Formula & Space group & Case & Method & Remark & Result \\
\hline
aqueous-phase complex formation step [SnCl3(H2O)3]⁺ + Cl⁻ ⇄ [SnCl4(H2O)2] + H2O & - & - & ωB97M-V/SMD//B3LYP-D4 with 12 explicit outer waters & this method missed its lab check; the method's mean absolute error on like measurements is 1.8 log units & base-10 logarithm of the binding constant K at 25 °C -0.6; standard Gibbs energy of reaction (ΔrG°) at 25 °C 3.5 kJ mol⁻¹ \\
silicon dangling bond with two O back-bonds and one Si back-bond near the SiO2/Si(110) interface & - & 1.4 Å into the amorphous SiO2 from interface 1 & HISS & one site in one model; the same calculation in HSE06 missed its lab check & ε(+1/0) − E_VBM, Si 0.77 eV \\
NaTl-type LiCd & Fd-3m & r2SCAN structure & DFT (PBEsol) & - & areal ballistic conductance for transport normal to the (001) plane 0.745 ×10¹⁵ S/m²; areal ballistic conductance for transport normal to the (110) plane 0.723 ×10¹⁵ S/m²; areal ballistic conductance for transport normal to the (111) plane 0.748 ×10¹⁵ S/m² \\
clean (110) facet of Mo & - & methanethiol adsorbed, 1.12 nm² cell, gas at 10 Pa & transition-state theory on r2SCAN+rVV10 & - & log₁₀ of the equilibrium fractional surface coverage of the undissociated molecule at 250 °C, reactions excluded 0.0 \\
second transition state in the aqueous oxidation of the Si-H bond of SiF3-H by HO2⁻ & - & 3 further explicit waters, etchant at 1 mol/L, multistep oxidation; at this point: H-O forms, Si-H breaks and O-O breaks & ωB97M-V/SMD//B3LYP-D4 & probably too high, as this functional overestimates saddles with a long O-O bond & Wiberg bond index of the Si–H bond to the leaving group 0.46; charge of the central Si in Knizia's intrinsic atomic orbital scheme 1.90 e; leaving-hydrogen IAO charge -0.12 e \\
gas-phase reaction W(iBu)Cl5 → WCl5 + iBu & - & - & a collision-limit estimate on ωB97M(2)//PBE0-D3(BJ) & not checked against measurements; spin-orbit coupling is treated only roughly & upper bound on log10(k∞/s⁻¹) at 200 °C 8.1; upper bound on log10(k∞/s⁻¹) at 300 °C 10.2; upper bound on log10(k∞/s⁻¹) at 400 °C 11.8 \\
monoclinic Ga2O3 & - & Cu_Ga, octahedral Ga site, neutral, 2 unpaired electrons & HSE06 hybrid DFT & - & interatomic distance r between Cu and its 5th–6th closest O atoms 2.06 Å; k_stretch(Cu–O) for the 5th–6th nearest O 2.3 eV/Å² \\
non-crystalline InGaZnO4 formed by cooling at 270 kelvin per picosecond & - & Zn atom (bonded to 4 O; 3.20 Å from the defect) at an O vacancy (charge +2; the missing O was bonded to 1 In, 1 Ga and 1 Zn; nearest metals Zn at 1.7 Å, In at 2.1 Å, Ga at 2.9 Å, Zn at 3.2 Å and Zn at 3.5 Å) & HSE06 on r2SCAN geometries & such values missed their lab check; a learned potential made the glass; includes a lasting rearrangement of the glass & zinc-67 quadrupolar coupling C_Q -26.4 MHz \\
alpha-MoSi2 & - & Cd_Mo & DFT (PBEsol) & not checked against measurements & trace of the relaxation volume tensor 9.0 Å^3; formation energy sensitivity to equibiaxial tensile strain in the (001) plane, ∂E_form/∂ε -252 meV/%; dE_f/dε (uniaxial stress ∥ [100], tensile ε > 0) -93 meV/% \\
Si(100)-(2×1) with two H per dimer, one on each dimer atom & - & reaction Si-H* + MoO2Br2 → Si-(MoO2Br2·H)*, 1.18 nm² cell, gas at 10 Pa & transition-state theory on HSE06-D3(BJ)//r2SCAN+rVV10 & r2SCAN+rVV10 missed its lab check on sticking probabilities; with estimated vibrations & log k (base 10, k in s⁻¹) for the surface reaction from the adsorbed state at 250 °C 4.2 \\
solid Sn(C4H10Se)2Cl4 (C4H10Se has SMILES CC[Se]CC) & - & molecular crystal, space group P21/c, 2 formula units per primitive cell & r2SCAN-D4//rev-vdW-DF2 & the same calculation in rev-vdW-DF2 missed its lab check on differences between like compounds & static sublimation energy without vibrational contributions 144.5 kJ mol⁻¹; latent heat of sublimation at 298 K 140.3 kJ mol⁻¹; ΔE_disp (D4 part of the static sublimation energy) 75.2 kJ mol⁻¹ \\
amorphous phase of In-Ga-Zn-O with 2:1:2 cation stoichiometry & - & O atom (of a hydroxyl; neighbours Zn at 2.01 Å (which has 5 O), In at 2.25 Å (4 O); H at 0.981 Å; 0.98 Å from the defect) at interstitial H (charge -1; as a hydroxyl; nearest metals Zn at 2.4 Å, Zn at 2.4 Å, Zn at 2.6 Å, In at 2.9 Å and In at 3.0 Å) & r2SCAN meta-GGA & not checked against measurements; a learned potential made the glass; it may ionize in a larger cell; metals trap two of the electrons, and in HSE06 such forms are almost never as stable as charge +1; includes a lasting rearrangement of the glass; without the cell's charged background, about 0.2 eV higher per unit of positive charge; with the core hole its sign may differ & O 1s XPS binding energy shift (initial-state approximation) referenced to the mean of all O sites in the defect-free film -0.39 eV; O 1s binding energy shift in the initial-state approximation, relative to the same atom without the defect -0.06 eV \\
CHCHCHCCO(ads) on Cu(111) & - & - & rev-vdW-DF2 & - & adsorbate net charge from Bader charge analysis -0.80 e; work function shift on adsorption at 1 adsorbate per 0.9 nm² -0.44 eV; top harmonic vibrational frequency of the adsorbed species 3036 cm⁻¹ \\
HfZrO4 & Pc & Fe_Hf, polar orthorhombic phase, Hf and Zr in alternate (001) planes, charge +2, spin 2, about C1 symmetry, nucleus: O with 1 Fe at 1.83 Å and 2 Zr at 2.14 to 2.22 Å, 1.83 Å from the atom with the most spin & r2SCAN on HSE06 geometries & a lower, rearranged state exists; the ground state is unsure & oxygen-17 quadrupole coupling constant (QCC) -6.48 MHz; integrated spin magnetization in the atom's Voronoi volume 0.075 electrons \\
amorphous silicon nitride with 20 at.% incorporated H (SiN:H, simulated as Si44N62H26) & - & reaction Si-N + H2O → Si-OH + H-N of one molecule with one Si-N bond, at one 1.79 Å bond picked for a low transition state and for a low product, with the attacked Si bonded to 1 H and 3 N, and the leaving N to 1 H and 2 Si at angles of 109° and 136° to the bond & PBE0-D3(BJ) on r2SCAN+rVV10 geometries & barely checked against measurements; the glass is a bond-switching model; probably about 0.2 eV too low, to judge by coupled cluster on molecules; includes a lasting rearrangement of the glass & ΔE‡ (relative to the separated gas molecule and glass) -0.04 eV \\
gas-phase reaction GaH2(tBu) → GaH3 + Me2C=CH2 & - & - & CCSD(T)//PBE0-D3(BJ) & the same calculation in ωB97M-V missed its lab check & enthalpy of activation at 298 K (one step) 135.1 kJ mol⁻¹ \\
a C vacancy near the interface of SiO2 on 4H-SiC(11-20) & - & 5.3 Å into the 4H-SiC from interface 2, at a site bonded to 4 Si & HSE06 hybrid DFT & one site in one model; a metastable level; this method missed its lab check & -1/-2 trap level above the valence band edge of amorphous SiO2 4.90 eV; CTL (-1/-2) depth below the a-SiO2 CBM 2.57 eV \\
the aqueous cleavage of the Si-O bond of Si(OPO(OH)2)(OSiH3)2-OSiH3 (a cluster model of SiO2) by water (helped by H3PO4) & - & 3 further explicit waters, etchant at 1 mol/L, associative path & PBE0-D3(BJ)/SMD//B3LYP-D4 & this method missed its lab check & ΔG of the product complex vs. separated reactants (25 °C) 4.3 kJ mol⁻¹ \\
CuAl2 & I4/mcm & P trapped at a vacancy of Al, P next to 2 Cu and 4 Al & r2SCAN meta-GGA & - & shortest phosphorus-copper distance 2.38 Å; shortest phosphorus-aluminum distance 2.44 Å; distance from P to the nearest ideal Al lattice site (vacant) 0.89 Å \\
Pca2₁ Hf0.5Zr0.5O2 with 3.12% Mg on cation sites, compensated by vacancies on 1.56% of O sites & - & (111) film at +2% biaxial strain, one quasi-random Zr16Hf15MgO63 cell, single domain, axis 1 the long one and 3 along the polarization as counted from fluorite & r2SCAN meta-GGA & not checked against measurements & effective thin-film piezoelectric coefficient d33,f (substrate-clamped, along the surface normal) -0.37 pm/V \\
thermal ALD of TiSi2 on Si-terminated C54 TiSi2(111) using TiF4 followed by SiH3N(CH3)2 & - & doses: 10 Pa for 2 s then 100 Pa for 10 s, with 5 s purges & a mean-field microkinetic model on rev-vdW-DF2 (worse than guessing on published processes) & this model missed its lab check; some by-products' volatility is assumed; saturation is unsure, as dense layers rebuild the surface; no growth of TiSi2, with solid SiC favoured; that may be false, as this functional puts deposition too far uphill & net Si atom uptake per ALD cycle at 100 °C 0.00 atoms/nm²; net Ti atom uptake per ALD cycle at 100 °C 0.00 atoms/nm²; net Si atom uptake per ALD cycle at 200 °C 0.00 atoms/nm²; net Ti atom uptake per ALD cycle at 200 °C 0.00 atoms/nm²; net Si atom uptake per ALD cycle at 300 °C 0.019 atoms/nm²; net Ti atom uptake per ALD cycle at 300 °C 0.0093 atoms/nm² \\
monoclinic HfO2 & P21/c & Ti_Hf–N_i, in its lowest form at each charge & HSE06 hybrid DFT & the supercell may bias an open shell's anisotropy; not checked against measurements & change in formation energy per unit tensile biaxial strain in the (001) plane for charge state +2 with the Fermi level at the valence band maximum -14 meV/%; ∂E_form/∂ε for [100] uniaxial loading with free lateral relaxation, tensile strain positive, charge +2, Fermi energy at the VBM 32 meV/% \\
gaseous Rh(NO)⁻ & - & doublet, anion of: nitrosylrhodium & ωB97X-D3(BJ) & - & harm. freq. (mode 1/3, ascending) 250 cm⁻¹; harm. freq. (mode 2/3, ascending) 729 cm⁻¹; harm. freq. (mode 3/3, ascending) 1637 cm⁻¹ \\
In-substituted wurtzite AlN (8.33% cation-site substitution) & - & (0001) film at +1% biaxial strain, one quasi-random Al44In4N48 cell & r2SCAN+rVV10 & this method missed its lab check & ordinary component of the high-frequency dielectric tensor, E ⊥ c 4.42; ε∞ parallel to c 4.58 \\
clean (0001) facet of Ru & - & reaction Hhfac → C5HF6O2* + H* (by C-H scission; Hhfac = hexafluoroacetylacetone (enol)), 1.01 nm² cell & RPBE//r2SCAN+rVV10 & not checked against measurements & reaction energy before product desorption, relative to the separated reactants -0.01 eV \\
O-deficient, Ba-doped monoclinic HfO2 (P21/c), 3.12% of cation sites holding Ba and 1.56% of O sites empty for charge neutrality & - & clamped to the polar phase's (111) plane at -1% biaxial strain, in its own lowest orientation, one quasi-random Hf31BaO63 cell & HSE06 on r2SCAN+rVV10 geometries & not checked against measurements & energy referenced to the polar Pca21 film 4.3 meV per formula unit \\
amorphous In2O3 & - & In atom (bonded to 5 O; to 6 O without the defect; 3.44 Å from the defect) at interstitial H (charge +1; as a hydroxyl; nearest metals In at 2.4 Å, In at 2.4 Å, In at 2.8 Å, In at 2.9 Å and In at 3.3 Å) & r2SCAN meta-GGA & not checked against measurements; a learned potential made the glass; without the cell's charged background, about 0.2 eV higher per unit of positive charge; with the core hole its sign may differ & In 1s XPS binding energy shift (initial-state approximation) referenced to the mean of all In sites in the defect-free film 0.39 eV; In 1s binding energy shift in the initial-state approximation, relative to the same atom without the defect 0.36 eV \\
beta-Si3N4 & - & Bi_Si, net spin 1 μB at charge 0 and 0 μB at charge -1, in a metastable form at charge -1 & HSE06 + one-dimensional multiphonon theory & one charge is never the lowest (negative U); other routes probably dominate; depends on where the coupling is taken; such values missed their lab check badly, and real capture can be far faster & direct non-radiative multiphonon capture cross-section for holes at room temperature, defect initially in charge state -1 2.5e-24 cm²; direct non-radiative multiphonon capture cross-section for holes at 150 K, defect initially in charge state -1 1.1e-24 cm²; direct non-radiative multiphonon capture cross-section for holes at 450 K, defect initially in charge state -1 7.6e-24 cm²; direct multiphonon hole capture coefficient at room temperature for the defect in charge state -1 2.9e-17 cm³/s; local Arrhenius activation energy of the cross-section for capturing a hole at charge -1, near 300 K 0.05 eV \\
F-terminated α-cristobalite SiO2(101) (4.9 F nm⁻²) & - & etch step (*O)SiF3 + HF(g) + H2O(g) → *OH + H2O(g) + SiF4(g) (HF breaking the last Si-O back bond, with H2O as the proton's relay; once the site has reacted with 2 HF), 1.63 nm² cell & HSE06-D3(BJ)//r2SCAN+rVV10 with a ωB97M-V cluster correction & r2SCAN+rVV10 missed its lab check on barriers; a higher saddle may lie on the way; the saddle covers only a later part of the step & intrinsic activation barrier (referenced to the adsorbed reactants) 0.73 eV; transition-state energy relative to the separated reactants -0.25 eV; ΔE_overall (maximum of later-state minus earlier-state energy, incl. desorption) 0.88 eV \\
reactant adduct of the vapor-phase abstraction step MoOCl3 + SiH3 → MoOCl2 + SiH3Cl & - & triplet & ωB97M-V//ωB97X-D3(BJ) & not checked against measurements & enthalpy relative to the separated reactants at 298 K -6.5 kJ mol⁻¹ \\
tetragonal (P42/nmc) Hf0.5Zr0.5O2 with Ge on 6.25% of the cation sites & - & clamped to the polar phase's (001) plane at -1% biaxial strain, in its own lowest orientation, one quasi-random Hf15Zr15Ge2O64 cell & HSE06 on r2SCAN+rVV10 geometries & the same calculation in r2SCAN+rVV10 missed its lab check & energy referenced to the polar Pca21 film 3.5 meV per formula unit \\
the gas-phase dissociative electron attachment e⁻ + Ge(GeH3)Cl3 → GeCl3⁻ + GeH3 & - & - & B2GP-PLYP-D3(BJ)//ωB97X-D3(BJ) & not checked against measurements & thermochemical threshold at 0 K -0.84 eV \\